Formula & Space group & System & Theory & Result \\
\hline
Mg3Cd2Zn3O8 & Cm & neutral Zn vacancy (site 2 of 3), 32-atom cell & r2SCAN meta-GGA & mean outward shift of the defect site's first shell of neighbours 0.221 Å; largest shift of a host atom 0.306 Å \\
Ba$_6$Mg$_6$AsP$_5$H$_6$ & P31m, No. 157 & - & mBEEF & hole mass (harmonic mean over directions) 0.713 m_e; energy of mixing from BaMgAsH and BaMgPH in the P3m1 structure 0.359 meV/atom \\
Sr$_3$Ta$_2$O$_8$ & R$\bar{3}$m, No. 166 & - & SevenNet-0 (machine-learned potential) & elastic constant C11 102.7 GPa; elastic constant C12 48.07 GPa; elastic constant C13 70.50 GPa; elastic constant C33 195.8 GPa; elastic constant C44 -6.08 GPa \\
Zr$_4$CuC$_2$N & R$\bar{3}$m, No. 166 & (11$\bar{2}$0)-oriented surface, 4.9-Å-thick slab & DFT (PBEsol) & surface energy 2.6 J/m2 \\